- Sc$_{6}$La$_{2}$SbAs$_{7}$ (Imm2), on the lattice of Y2Sc6SbAs7: DFT-r2SCAN avg. NN distance r$_{NN}$ 2.732 angstrom, avg. NN distance at the La site (6 neighbors) 2.928 angstrom
- MnMg$_{2}$TeO$_{6}$ (P1), spins 120° spiral: DFT-PBEsol avg. NN distance r$_{NN}$ 1.985 angstrom
- Sn$_{2}$Hf (Cmcm), +3% shear strain between [001] and [010]: DFT-r2SCAN avg. NN distance r$_{NN}$ 2.947 angstrom, d$_{min}$(Hf–first shell) 2.981 angstrom, maximum distance from Hf to its first-shell neighbors 3.368 angstrom
- NiCo$_{2}$Mo$_{3}$Si$_{3}$ (P3m1), +2% uniaxial strain along [1-100], other dimensions held: DFT-r2SCAN avg. NN distance r$_{NN}$ 2.356 angstrom, d$_{min}$(Si–first shell) 2.270 angstrom, maximum distance from Si to its first-shell neighbors 2.858 angstrom
- GaAlS$_{2}$Se (Cmc2$_{1}$), +1.6% biaxial strain in the (010) plane, other dimensions held: HSE06+D3 avg. NN distance r$_{NN}$ 2.317 angstrom, d$_{min}$(Ga–first shell) 2.238 angstrom, maximum distance from Ga to its first-shell neighbors 2.388 angstrom
- ordered Ga$_{0.5}$Al$_{0.5}$Bi (Pmm2), on the lattice of GaAlSb2: DFT-r2SCAN avg. NN distance r$_{NN}$ 2.667 angstrom, avg. NN distance at the Bi site (4 neighbors) 2.668 angstrom
- Cd$_{2}$Na$_{2}$RbCsO$_{4}$ (C2), +2.4% biaxial strain in the (001) plane, other dimensions held: DFT-r2SCAN avg. NN distance r$_{NN}$ 2.443 angstrom, d$_{min}$(Cd–first shell) 2.238 angstrom, maximum distance from Cd to its first-shell neighbors 2.268 angstrom
- LiGaS2 (I-42d): DFT-PBEsol (remark: doubtful) avg. NN distance r$_{NN}$ 2.312 angstrom, a-axis length 5.554 angstrom